Simulation summary

According to binary-encounter-Bethe (BEB) theory on Hartree-Fock orbitals with an ωB97M-V threshold, gaseous AlH3(PMe3) (name: trihydrido(trimethylphosphine)aluminium) (remark: not checked against measurements) has a peak total electron-impact ionisation cross-section of 16.8 Å² and an electron energy at which the ionization cross section peaks of 64 eV.
At the binary-encounter-Bethe (BEB) theory on Hartree-Fock orbitals with an ωB97M-V threshold level, gaseous InCl(NMe2) (name: chloro(dimethylamido)indium) (remark: not checked against measurements) shows a peak total electron-impact ionisation cross-section of 15.0 Å² and an electron energy at which the ionization cross section peaks of 72 eV.
At the binary-encounter-Bethe (BEB) theory on Hartree-Fock orbitals with an ωB97M-V threshold level, gaseous In(CH2Ph)Cl2 (name: (benzyl)dichloroindium) (remark: not checked against measurements) shows a peak total electron-impact ionisation cross-section of 24.1 Å² and an electron energy at which the ionization cross section peaks of 74 eV.
At the binary-encounter-Bethe (BEB) theory on Hartree-Fock orbitals with an ωB97M-V threshold level, gaseous SF2Cl (name: chlorodifluorosulfur) shows a peak total electron-impact ionisation cross-section of 7.62 Å².
According to binary-encounter-Bethe (BEB) theory on Hartree-Fock orbitals with an ωB97M-V threshold, gaseous GeMe(vinyl) (name: methyl(vinyl)germanium) (remark: not checked against measurements) has a peak total electron-impact ionisation cross-section of 11.8 Å² and an electron energy at which the ionization cross section peaks of 64 eV.
At the binary-encounter-Bethe (BEB) theory on Hartree-Fock orbitals with an ωB97M-V threshold level, gaseous NbH5 (name: niobium pentahydride) (remark: not checked against measurements; Hartree-Fock's electronic state may differ from DFT's) shows a peak total electron-impact ionisation cross-section of 7.46 Å² and an electron energy at which the ionization cross section peaks of 63 eV.
At the binary-encounter-Bethe (BEB) theory on Hartree-Fock orbitals with an ωB97M-V threshold level, gaseous Pb(OH) (name: hydroxolead) (remark: not checked against measurements; too low, as an outer core shell is left out) shows a peak total electron-impact ionisation cross-section of 6.13 Å² and an electron energy at which the ionization cross section peaks of 61 eV.
At the binary-encounter-Bethe (BEB) theory on Hartree-Fock orbitals with an ωB97M-V threshold level, gaseous SiFBrI (name: bromofluoroiodosilyl radical) (remark: not checked against measurements) shows a peak total electron-impact ionisation cross-section of 12.2 Å² and an electron energy at which the ionization cross section peaks of 64 eV.
At the binary-encounter-Bethe (BEB) theory on Hartree-Fock orbitals with an ωB97M-V threshold level, gaseous VO(NH2)3 (name: triamidooxovanadium) (remark: not checked against measurements; Hartree-Fock's electronic state may differ from DFT's) shows a peak total electron-impact ionisation cross-section of 12.1 Å² and an electron energy at which the ionization cross section peaks of 86 eV.
At the binary-encounter-Bethe (BEB) theory on Hartree-Fock orbitals with an ωB97M-V threshold level, gaseous InMe2(NCO) (name: (isocyanato)dimethylindium) (remark: not checked against measurements) shows a peak total electron-impact ionisation cross-section of 13.7 Å² and an electron energy at which the ionization cross section peaks of 83 eV.
According to binary-encounter-Bethe (BEB) theory on Hartree-Fock orbitals with an ωB97M-V threshold, gaseous C3F6 (name: hexafluoropropene) has a peak total electron-impact ionisation cross-section of 9.56 Å².
At the binary-encounter-Bethe (BEB) theory on Hartree-Fock orbitals with an ωB97M-V threshold level, gaseous SiPh(OMe) (name: methoxo(phenyl)silicon) (remark: not checked against measurements) shows a peak total electron-impact ionisation cross-section of 20.2 Å² and an electron energy at which the ionization cross section peaks of 72 eV.
According to binary-encounter-Bethe (BEB) theory on Hartree-Fock orbitals with an ωB97M-V threshold, gaseous OPh (name: phenoxyl radical) has a peak total electron-impact ionisation cross-section of 12.7 Å².
According to binary-encounter-Bethe (BEB) theory on Hartree-Fock orbitals with an ωB97M-V threshold, gaseous TaS (name: tantalum monosulfide) (remark: not checked against measurements; Hartree-Fock's electronic state may differ from DFT's; a ground state's spin is unsure) has a peak total electron-impact ionisation cross-section of 9.62 Å² and an electron energy at which the ionization cross section peaks of 54 eV.
At the binary-encounter-Bethe (BEB) theory on Hartree-Fock orbitals with an ωB97M-V threshold level, gaseous Sn(OH)(acac) (name: (acetylacetonato)(hydroxo)tin) (remark: not checked against measurements) shows a peak total electron-impact ionisation cross-section of 18.5 Å² and an electron energy at which the ionization cross section peaks of 80 eV.
At the binary-encounter-Bethe (BEB) theory on Hartree-Fock orbitals with an ωB97M-V threshold level, gaseous Se(CF3)2 (name: bis(trifluoromethyl)selenium) (remark: not checked against measurements) shows a peak total electron-impact ionisation cross-section of 11.2 Å² and an electron energy at which the ionization cross section peaks of 110 eV.
According to binary-encounter-Bethe (BEB) theory on Hartree-Fock orbitals with an ωB97M-V threshold, gaseous MnH(CO)5 (name: pentacarbonylhydridomanganese) (remark: not checked against measurements; its ionization threshold is unsure; Hartree-Fock's electronic state may differ from DFT's) has a peak total electron-impact ionisation cross-section of 16.0 Å² and an electron energy at which the ionization cross section peaks of 100 eV.
At the binary-encounter-Bethe (BEB) theory on Hartree-Fock orbitals with an ωB97M-V threshold level, gaseous Hf(NH2)3(NMe2) (name: triamido(dimethylamido)hafnium) (remark: not checked against measurements; Hartree-Fock's electronic state may differ from DFT's) shows a peak total electron-impact ionisation cross-section of 19.9 Å² and an electron energy at which the ionization cross section peaks of 76 eV.
According to binary-encounter-Bethe (BEB) theory on Hartree-Fock orbitals with an ωB97M-V threshold, gaseous In(NHMe) (name: (methylamido)indium) (remark: not checked against measurements) has a peak total electron-impact ionisation cross-section of 10.1 Å² and an electron energy at which the ionization cross section peaks of 71 eV.
According to binary-encounter-Bethe (BEB) theory on Hartree-Fock orbitals with an ωB97M-V threshold, gaseous ZnMe(OtBu) (name: (tert-butoxo)(methyl)zinc) (remark: not checked against measurements) has a peak total electron-impact ionisation cross-section of 17.7 Å² and an electron energy at which the ionization cross section peaks of 80 eV.
At the binary-encounter-Bethe (BEB) theory on Hartree-Fock orbitals with an ωB97M-V threshold level, gaseous Lu(OH) (name: hydroxolutetium) (remark: not checked against measurements; Hartree-Fock's electronic state may differ from DFT's) shows a peak total electron-impact ionisation cross-section of 6.84 Å² and an electron energy at which the ionization cross section peaks of 64 eV.
According to binary-encounter-Bethe (BEB) theory on Hartree-Fock orbitals with an ωB97M-V threshold, gaseous Pd(O2CH) (name: (formato)palladium) (remark: not checked against measurements; Hartree-Fock's electronic state may differ from DFT's) has a peak total electron-impact ionisation cross-section of 9.92 Å² and an electron energy at which the ionization cross section peaks of 92 eV.
At the binary-encounter-Bethe (BEB) theory on Hartree-Fock orbitals with an ωB97M-V threshold level, gaseous Rh(O2CH)2 (name: bis(formato)rhodium) (remark: not checked against measurements; Hartree-Fock's electronic state may differ from DFT's) shows a peak total electron-impact ionisation cross-section of 13.0 Å² and an electron energy at which the ionization cross section peaks of 98 eV.
According to binary-encounter-Bethe (BEB) theory on Hartree-Fock orbitals with an ωB97M-V threshold, gaseous Zr(NMe2)(OH)2 (name: (dimethylamido)dihydroxozirconium) (remark: not checked against measurements; Hartree-Fock's electronic state may differ from DFT's) has a peak total electron-impact ionisation cross-section of 16.1 Å² and an electron energy at which the ionization cross section peaks of 78 eV.
According to binary-encounter-Bethe (BEB) theory on Hartree-Fock orbitals with an ωB97M-V threshold, gaseous SiF2(OtBu) (name: (tert-butoxo)difluorosilicon) (remark: not checked against measurements) has a peak total electron-impact ionisation cross-section of 15.2 Å² and an electron energy at which the ionization cross section peaks of 88 eV.
According to binary-encounter-Bethe (BEB) theory on Hartree-Fock orbitals with an ωB97M-V threshold, gaseous Ta(NtBu)(NEtMe)2 (name: (tert-butylimido)bis(ethylmethylamido)tantalum) (remark: not checked against measurements; Hartree-Fock's electronic state may differ from DFT's) has a peak total electron-impact ionisation cross-section of 38.0 Å² and an electron energy at which the ionization cross section peaks of 74 eV.
According to binary-encounter-Bethe (BEB) theory on Hartree-Fock orbitals with an ωB97M-V threshold, gaseous CF3I (name: trifluoroiodomethane) (remark: not checked against measurements) has a peak total electron-impact ionisation cross-section of 8.66 Å² and an electron energy at which the ionization cross section peaks of 84 eV.
According to binary-encounter-Bethe (BEB) theory on Hartree-Fock orbitals with an ωB97M-V threshold, gaseous ZrCl3Br (name: bromotrichlorozirconium) (remark: not checked against measurements; Hartree-Fock's electronic state may differ from DFT's) has a peak total electron-impact ionisation cross-section of 16.1 Å² and an electron energy at which the ionization cross section peaks of 70 eV.
According to binary-encounter-Bethe (BEB) theory on Hartree-Fock orbitals with an ωB97M-V threshold, gaseous AsH(vinyl) (name: hydrido(vinyl)arsenic) (remark: not checked against measurements) has a peak total electron-impact ionisation cross-section of 9.21 Å² and an electron energy at which the ionization cross section peaks of 64 eV.
According to binary-encounter-Bethe (BEB) theory on Hartree-Fock orbitals with an ωB97M-V threshold, gaseous c-C5HF7 (name: 1,3,3,4,4,5,5-heptafluorocyclopentene) has a peak total electron-impact ionisation cross-section of 13.2 Å².
According to binary-encounter-Bethe (BEB) theory on Hartree-Fock orbitals with an ωB97M-V threshold, gaseous WO2 (name: tungsten dioxide) (remark: not checked against measurements; Hartree-Fock's electronic state may differ from DFT's; spin-contaminated) has a peak total electron-impact ionisation cross-section of 7.25 Å² and an electron energy at which the ionization cross section peaks of 84 eV.
According to binary-encounter-Bethe (BEB) theory on Hartree-Fock orbitals with an ωB97M-V threshold, gaseous MoCl2(PMe3)2 (name: dichlorobis(trimethylphosphine)molybdenum) (remark: not checked against measurements; Hartree-Fock's electronic state may differ from DFT's; a ground state's spin is unsure) has a peak total electron-impact ionisation cross-section of 36.5 Å² and an electron energy at which the ionization cross section peaks of 70 eV.